First-principles data

Compound & Case & Theory & Remark & Segregation energy from an interstitial site in bulk TaN (negative if bound) (most stable site) [eV] \\
\hline
Cu_i at the (11-22) twin boundary in WC-type TaN & 1 solute atom per 0.84 nm² & GGA-PBEsol & not checked against measurements & -7.50 \\